Task: estimate the r2SCAN meta-GGA result for a Ga atom (bonded to 4 O at 1.82 to 1.86 Å) in amorphous In-Ga-Zn oxide (In:Ga:Zn = 3:1:1) (defect-free, quenched sample 6) (remark: such values missed their lab check; a learned potential made the glass).
Answer: ⁷¹Ga quadrupolar coupling constant C_Q 18.3 MHz and asymmetry parameter η of the electric field gradient tensor 0.67

Q: What does HSE06 hybrid DFT give for a substitutional Cr impurity at the La site in A-type La2O3 (charge -1, spin 2, about C1 symmetry, nucleus: La with 7 O at 2.34 to 2.77 Å, 4.03 Å from the atom with the most spin) (remark: hardly checked against measurements for such a metal; the isotropic part lacks core polarization)?
A: The isotropic part of the ¹³⁹La hyperfine tensor is 1.54 MHz and the b(¹³⁹La) (A∥ = a_iso + 2b) is 0.26 MHz.

Q: What does r2SCAN on r2SCAN+rVV10 geometries give for reacted Ta(NMe2)5 (split into C8H24N4Ta (on Al and N) and C2H6N (on Al)) on clean AlN(10-10) surface (adsorbed at a surface density of 0.59 × 10¹⁴ per cm²) (remark: other products may be lower)?
A: The ΔE_vac (adsorbate-covered minus adsorbate-free surface) is -1.61 eV.

Task: estimate the HSE06-D3(BJ)//r2SCAN+rVV10 with a CCSD(T) cluster correction result for the etch step (*N)2(*NH)Si(OH) + HF(g) + HF(g) → (*N)(*NH)SiF(OH) + *NH + HF(g) (HF breaking the Si-N back bond (to *N), with a second HF as the proton's relay) on (0001) face of beta-Si3N4 carrying 6.0 OH and 6.0 NH groups per square nanometer (1.50 nm² supercell) (remark: not checked against measurements; the surface is metastable, as it has a lower form).
Answer: coadsorption energy E_coads of both reactant molecules (negative = bound) -0.98 eV, E(separated products) − E(separated reactants) 0.06 eV and adsorbed product complex energy with respect to the isolated reactants -0.43 eV

Q: What does r2SCAN molecular dynamics give for a recoiling B atom in cubic BN [No. 216] (PKA bonded to 4 N, 184-atom supercell, 0 K, recoil along [0.34 0.92 -1], 49° from the direction to a bonded neighbor, impact parameter 0.6 Å relative to the B atom 2.5 Å ahead)?
A: The max. KE of any other atom (E_PKA = 67.5 eV) is 17.6 eV and the max. KE of any other atom (E_PKA = 74 eV) is 22.5 eV.

Q: What does r2SCAN+rVV10 give for the band of the rock of AsH2 bonded to Si (one mode per cell) at the reacting site after the step AsH3(g) → AsH2* + H* (at the two atoms of one dimer (bare Si and bare Sn)) on bare silicon (001) surface with a 2×1 reconstruction (2.4 nm² supercell) (remark: not checked against measurements; the product may have lower forms)?
A: The per-cell infrared absorption intensity for light polarized normal to the surface is 2.0 km/mol.

Q: What does HSE06 hybrid DFT give for the Sc–Sn complex (Sc_Hf–Sn_Hf) in monoclinic HfO2 [No. 14] (charge 0, spin 1/2, about C1 symmetry, nucleus: Sn with 7 O at 2.03 to 2.42 Å, part of the defect, 5.83 Å from the atom with the most spin) (remark: the isotropic part lacks core polarization)?
A: The ¹¹⁹Sn isotropic hyperfine parameter is 2.51 MHz and the anisotropic part (A∥ − a)/2 of the ¹¹⁹Sn hyperfine interaction is -0.12 MHz.

Task: estimate the r2SCAN meta-GGA result for an In atom (with a share of the trapped electrons; neighbours O at 2.16, 2.20, 2.21 and 2.39 Å; nearest metal Zn at 2.83 Å; 1.82 Å from the defect) at an O vacancy with one H 2.4 Å away (charge -1; as H on metal; the missing O was bonded to 2 In and 2 Zn; the metals nearest to the vacant site are In at 1.8 Å, Zn at 2.2 Å, In at 2.4 Å, Zn at 2.4 Å and Zn at 3.5 Å) in amorphous In-Zn oxide (In:Zn = 1:2) (remark: a learned potential made the glass; it may ionize in a larger cell; metals trap two of the electrons, and in HSE06 such forms are almost never as stable as charge +1).
Answer: increase in s-electron count within the atomic sphere relative to the same atom without the defect 0.16

Q: What does PBE0-D3(BJ) on r2SCAN+rVV10 geometries give for the reaction Na-O + HF → Na-F + H-O of one molecule with one Na-O bond in amorphous Na2Si2O5 (at one 2.23 Å bond picked as typical, with the attacked Na bonded to 5 O, and the leaving O to 1 Si and 3 Na at angles of 97°, 97° and 134° to the bond) (remark: the same calculation in r2SCAN+rVV10 missed its lab check on reaction energies; a learned potential made the glass; other bonds change too; the search is unsure in glasses with a metal; the molecule falls apart with no barrier; the attacked bond doesn't fully break)?
A: The net reaction energy E_rxn (reference: molecule in vacuum and empty glass matrix, negative values favorable) is -0.89 eV.

Q: What does PBEsol on r2SCAN geometries give for vacancy-mediated Cd diffusion in cubic PtAl2 [No. 225] (Al-site substitutional–vacancy pair, vacancy also on the Al site) (remark: the same calculation in r2SCAN missed its lab check)?
A: The activation energy for diffusion with a frozen-in vacancy concentration is 0.79 eV.

Task: estimate the LAK + Landauer transport result for the O-doped Σ5 (001) twist grain boundary of fcc Ir (dopant on Ir site, 1.35 dopant atoms/nm²) (remark: the same calculation in r2SCAN missed its lab check on pure metals' clean boundaries; may not be converged).
Answer: change in specific resistance relative to the clean grain boundary 0.084 fΩ m², area-specific resistance 0.707 fΩ m², mean probability of electron backscattering at the interface 58.5 % and Landauer conductance per unit area 0.8269 ×10¹⁵ S/m²

Task: estimate the PBEsol on r2SCAN geometries result for an Pd atom dissolved interstitially in amorphous MoN (seeded in the largest open-volume sites and relaxed, site-averaged) (remark: the same calculation in r2SCAN missed its lab check; a learned potential made the glass; some hops end in hardly any well; the glass settled further at some sites; single hops understate the barrier to diffusion).
Answer: energy barrier of the most facile single hop 1.39 eV

Q: What does PBEsol ΔSCF on r2SCAN+rVV10 geometries give for an O atom (in a molecule with no bond to the surface; bonded to H and O; accepting an H bond from O, donating an H bond to O) of intact adsorbed H2O2 on hydroxylated α-Al2O3 (0001) facet with bridge-bonded OH at a surface concentration of 15.3/nm² (adsorbed at a surface density of 0.73 × 10¹⁴ per cm²) (remark: less sure, as electrons probably drifted into a level that the hole pulls down)?
A: The O 1s BE (vs. E_vac of the adsorbate-free surface, one-point calibration to experiment) is 538.19 eV and the O 1s core-level shift with respect to the substrate line is 3.85 eV.

Q: What does ωB97M-V//r2SCAN+rVV10 give for CF2 bound to hydroxylated monoclinic ZrO2(001), areal density of bridging OH 7.5/nm² (coverage 0.93 per nm², reacted: split into CF (on O and Zr) and F (on Zr), 1 C-F bond opened) (remark: not checked against measurements; other products may be lower)?
A: The reactive adsorption energy E_ads vs. gas-phase adsorbate (more negative = stronger binding) is -2.83 eV.

Task: estimate the PBEsol on HSE06 geometries result for the Fe–Zn complex (Fe_Ga–Zn_Ga) in monoclinic Ga2O3 (charge -1, spin 5/2, on the Ga site with 4 O at a mean 1.84 Å and the Ga site with 6 O at a mean 2.00 Å, about C1 symmetry, nucleus: Ga with 6 O at 1.89 to 2.09 Å, 3.02 Å from the atom with the most spin).
Answer: ⁶⁹Ga quadrupole coupling constant -11.2 MHz and atomic spin population (Voronoi partitioning) 0.009 electrons

Q: What does transition-state theory on HSE06-D3(BJ)//r2SCAN+rVV10 with a ωB97M-V cluster correction give for the etch step (*O)2Si(OH)2 + H2O(g) + H2O(g) → (*O)Si(OH)3 + *OH + H2O(g) (H2O breaking the Si-O back bond, with a second H2O as the proton's relay; once the site has reacted with 1 H2O) on non-crystalline SiO2 with free OH at an areal density of 1.4 nm⁻² (surface Si with pre-reaction bonds to O of 1.61, 1.63, 1.63 and 1.64 Å, of which the 1.61 Å one breaks, lateral cell area 1.45 nm²) (remark: r2SCAN+rVV10 missed its lab check on barriers; a higher saddle may lie on the way; one patch of a glass that a learned potential made; one site of one small amorphous model; the barrier may be largely the molecule's release from another site; the saddle may be that of another motion; the surface is metastable, as it has a lower form)?
A: The log₁₀[k(25 °C)/s⁻¹] for reaction from the adsorbed complex is -29.1, the log₁₀[k(250 °C)/s⁻¹] for reaction from the adsorbed complex is -10.9 and the log₁₀[k(600 °C)/s⁻¹] for reaction from the adsorbed complex is -1.2.

Q: What does DD-r2SCAN give for the C–H complex (C_i–H_i) in 4H-SiC (N↑ − N↓ equivalent to 1 μB at q = 0 and 0 μB at q = -1, higher-lying local minimum at q = -1) (remark: such values missed their lab check)?
A: The E_em^vert (e⁻ capture, initial q = 0) is 0.25 eV, the vertical excitation energy from the defect level to the CBM, initial charge state -1 is 0.95 eV, the photon energy of vertical emission on hole capture at charge -1, if radiative is 2.56 eV and the vertical photoionization energy for hole emission from charge state 0 is 3.26 eV.

Q: What does HSE06 hybrid DFT give for F on N's site next to Mn on Ga's site in wurtzite GaN [P63mc] (charge +2, spin 2, about Cs symmetry, nucleus: F with 3 Ga at 2.17 to 2.22 Å and 1 Mn at 2.29 Å, part of the defect, 2.29 Å from the atom with the most spin) (remark: in a test radical the isotropic part was over 25% off the all-electron value)?
A: The ¹⁹F isotropic hfc constant is 72.9 MHz and the anisotropic ¹⁹F hyperfine constant b (A∥ = a + 2b) is 13.8 MHz.

Q: What does r2SCAN+rVV10//rev-vdW-DF2 give for AlH(CH3)2* → Al(CH3)2* + H* on Al-terminated RuAl(100) with 3.1 Cp nm⁻² preadsorbed (1.61 nm² surface supercell) (remark: the same calculation in rev-vdW-DF2 missed its lab check on clean surfaces' barriers; an adsorbed state may be short-lived)?
A: The reaction barrier measured from the adsorbed reactant is 0.86 eV and the reverse activation barrier from the separately adsorbed products is 0.88 eV.

Q: What does RPBE + harmonic transition-state theory on rescaled r2SCAN geometries and vibrations give for P migration by the interstitial mechanism in TiAlN2 [I41/amd] (at rest P takes a site of N and pushes that atom out, in the fastest direction, within the (001) plane) (remark: not checked against measurements; the small cell strains the interstitial, raising its energy; the small cell strains the saddle, raising its energy; one saddle of the network is mostly a move of host atoms, with an assumed prefactor; most of the impurity would be trapped at vacancies, so a measured diffusivity would be lower)?
A: The log10 of the diffusion coefficient in m²/s at 100 °C is -31.5, the log10 of the diffusion coefficient in m²/s at 400 °C is -20.4, the log10 of the diffusion coefficient in m²/s at 800 °C is -15.4, the diffusion activation energy Q (from the slope of the Arrhenius plot at 400 °C) is 1.83 eV and the log10 D_0 (D_0 in m²/s, T = 400 °C) is -6.8.

Q: What does PBEsol on r2SCAN geometries give for an extra Mo atom in ordinary-density amorphous SiO2 built by bond switching (net charge 0, mean of the cells) (remark: not checked against measurements; the glass is a bond-switching model)?
A: The migration barrier over 10 Å from the lowest-energy site is 1.97 eV.

Q: What does ωB97M-V//ωB97X-D3(BJ) give for the gas-phase ion-pair formation e⁻ + MgCpPh → MgPh⁺ + Cp⁻ + e⁻ (remark: not checked against measurements)?
A: The thermochemical onset at 0 K is 8.39 eV.

Q: What does r2SCAN meta-GGA give for an O vacancy near the o-HfO2(100)/a-Al2O3 interface (2.8 Å from interface 2 on the orthorhombic HfO2 side, site coordinated by 4 Hf) (remark: one site in one model; shallow levels aren't counted; a nearby site is lower; a lower state of another sort isn't counted)?
A: The thermodynamically stable charge state at E_F = E_VBM of orthorhombic HfO2 is 2 e and the stable charge state with the Fermi level at the CBM of orthorhombic HfO2 is -2 e.

Task: estimate the r2SCAN-D4//ωB97X-D3(BJ) result for the gas-phase ion-pair formation e⁻ + Hf(NMe2)3(NSi2H6) → Hf(NMe2)3⁺ + NSi2H6⁻ + e⁻ (remark: not checked against measurements).
Answer: thermochemical onset at 0 K 7.27 eV